DFT results

## Ba3Fe2RuO9 (P63mc)
r2SCAN+U results
first-neighbor distance r(Fe–O): 1.91 Å
first-neighbor distance r(Ru–O): 1.92 Å
first-neighbor distance r(Ba–O): 2.83 Å

## orthorhombic TaTe<sub>2</sub> (Pnma)
r2SCAN+rVV10 results
first-neighbor distance r(Ta–Te): 2.77 Å

## cubic Ac<sub>2</sub>O<sub>7</sub>Pu<sub>2</sub> (Fd-3m)
r2SCAN+U results
first-neighbor distance r(Pu–O): 2.24 Å
first-neighbor distance r(Ac–O): 2.46 Å

## VNi12As3 (P4/mmm)
DFT (r2SCAN) results
distance between nearest nickel atoms: 2.46 Å
first-neighbor distance r(V–Ni): 2.46 Å
first-neighbor distance r(Ni–As): 2.50 Å

## orthorhombic B<sub>4</sub>RhSc (Cmmm)
DFT (r2SCAN) results
distance between nearest boron atoms: 1.69 Å
first-neighbor distance r(Rh–B): 2.20 Å
first-neighbor distance r(Sc–B): 2.53 Å

## B19 PtV (Pmma)
DFT (r2SCAN) results
distance between nearest platinum atoms: 2.70 Å
distance between nearest vanadium atoms: 2.70 Å

## Sr4BiS2 (Cmcm)
r2SCAN+rVV10 results
first-neighbor distance r(Sr–S): 2.92 Å
first-neighbor distance r(Sr–Bi): 3.34 Å

## orthorhombic FrNdSe<sub>3</sub>Zn (Cmcm)
r2SCAN+rVV10 results
first-neighbor distance r(Zn–Se): 2.43 Å
first-neighbor distance r(Nd–Se): 2.93 Å
first-neighbor distance r(Fr–Se): 3.68 Å

## orthorhombic BiSb<sub>2</sub>Sr<sub>2</sub> (Immm)
r2SCAN+rVV10 results
distance between nearest antimony atoms: 3.08 Å
first-neighbor distance r(Bi–Sb): 3.24 Å
first-neighbor distance r(Sr–Sb): 3.45 Å

## LaNiCu4 (P-6m2)
DFT (r2SCAN) results
first-neighbor distance r(Ni–Cu): 2.50 Å
distance between nearest copper atoms: 2.51 Å
first-neighbor distance r(La–Ni): 2.93 Å

## orthorhombic Ag<sub>4</sub>CuGa<sub>2</sub> (Cmmm)
DFT (r2SCAN) results
first-neighbor distance r(Cu–Ga): 2.57 Å
first-neighbor distance r(Cu–Ag): 2.66 Å
first-neighbor distance r(Ag–Ga): 2.73 Å

## monoclinic Cl<sub>6</sub>RbTlZn<sub>2</sub> (C2/c)
r2SCAN+rVV10 results
first-neighbor distance r(Zn–Cl): 2.23 Å
first-neighbor distance r(Rb–Cl): 3.34 Å
first-neighbor distance r(Tl–Cl): 3.34 Å

## trigonal PtTe<sub>6</sub>Ti<sub>2</sub> (P-31m)
r2SCAN+rVV10 results
first-neighbor distance r(Pt–Te): 2.72 Å
first-neighbor distance r(Ti–Te): 2.76 Å

## trigonal As<sub>2</sub>LaNi<sub>2</sub>Zr (P-3m1)
DFT (r2SCAN) results
first-neighbor distance r(Ni–As): 2.31 Å
first-neighbor distance r(Zr–Ni): 2.82 Å
first-neighbor distance r(La–As): 3.13 Å

## rhombohedral CoPd<sub>2</sub>Sn<sub>4</sub> (R-3m)
DFT (r2SCAN) results
first-neighbor distance r(Co–Pd): 2.61 Å
first-neighbor distance r(Co–Sn): 2.67 Å
first-neighbor distance r(Pd–Sn): 2.67 Å

## monoclinic C<sub>13</sub>H<sub>9</sub>BrN<sub>4</sub> (Cc)
r2SCAN+rVV10 results
first-neighbor distance r(C–H): 1.08 Å
distance between nearest nitrogen atoms: 1.30 Å
first-neighbor distance r(C–N): 1.33 Å
distance between nearest carbon atoms: 1.38 Å
first-neighbor distance r(C–Br): 1.90 Å

## tetragonal O<sub>5</sub>PaRb<sub>4</sub> (I4)
DFT (r2SCAN) results
first-neighbor distance r(Pa–O): 2.09 Å
first-neighbor distance r(Rb–O): 2.82 Å

## monoclinic C<sub>8</sub>H<sub>9</sub>BrN<sub>2</sub>O (P2<sub>1</sub>)
r2SCAN+rVV10 results
first-neighbor distance r(H–N): 1.02 Å
first-neighbor distance r(C–H): 1.08 Å
first-neighbor distance r(C–O): 1.24 Å
distance between nearest carbon atoms: 1.38 Å
first-neighbor distance r(C–Br): 1.90 Å

## C10H14Cl2N4OZn (P-1)
r2SCAN+rVV10 results
first-neighbor distance r(Zn–Cl): 2.21 Å

## triclinic C<sub>8</sub>H<sub>15</sub>AlN<sub>4</sub>O<sub>8</sub>P<sub>2</sub> (P-1)
r2SCAN+rVV10 results
first-neighbor distance r(O–H): 1.03 Å
first-neighbor distance r(N–H): 1.04 Å
first-neighbor distance r(C–H): 1.08 Å
first-neighbor distance r(C–N): 1.33 Å
first-neighbor distance r(P–O): 1.49 Å
first-neighbor distance r(Al–O): 1.73 Å

## Ru2I3Br3 (Pm)
r2SCAN+rVV10 results
first-neighbor distance r(Ru–Br): 2.47 Å
first-neighbor distance r(Ru–I): 2.65 Å

## rhombohedral CaIr<sub>8</sub>La<sub>3</sub> (R3m)
DFT (r2SCAN) results
distance between nearest iridium atoms: 2.69 Å
first-neighbor distance r(La–Ir): 3.12 Å
first-neighbor distance r(Ca–Ir): 3.15 Å

## orthorhombic AlMn<sub>2</sub>Zn<sub>6</sub> (Fmmm)
DFT (r2SCAN) results
distance between nearest zinc atoms: 2.64 Å
first-neighbor distance r(Mn–Al): 2.67 Å

## rhombohedral F<sub>12</sub>Fr<sub>2</sub>KV<sub>3</sub> (R-3)
r2SCAN+U results
first-neighbor distance r(V–F): 1.88 Å
first-neighbor distance r(K–F): 2.64 Å
first-neighbor distance r(Fr–F): 3.05 Å